Simulation summary

- Au₃BiTe₄ (I4/mmm): HSE06 (remark: doubtful) density of states within about 0.2 eV of the Fermi level 0.441 states/eV per atom
- K₂LiScBr₆ (I4/m), under biaxial strain of +1.5% in the (001) plane: HSE06 strain normal to the (001) plane -1.556 %
- CoNi₂Pd (P4/mmm): PBEsol lowest optical phonon at the zone centre (negative if imaginary) 126.0 cm⁻¹
- Mg2AgAlSe4 (I-42m): PBEsol bulk modulus 54 GPa
- Ni₃AgSn₃ (Cm): PBEsol density of states within about 0.2 eV of the Fermi level 0.509 states/eV per atom
- CaAu₄In₂ (I4/mmm), under biaxial strain of -3% in the (100) plane: r2SCAN+D3(BJ) density of states within about 0.2 eV of the Fermi level 0.282 states/eV per atom
- CuAgF2 (Pmma): r2SCAN density 6.970 g/cm³, mean distance to the nearest neighbour 2.352 Å, lattice constant a 6.538 Å, lattice constant b 2.996 Å, lattice constant c 5.094 Å, mean distance from the Cu site to its 6 nearest neighbours 2.368 Å
- MoPt4Ni3 (I4/mmm): PBEsol formation energy -0.18 eV per atom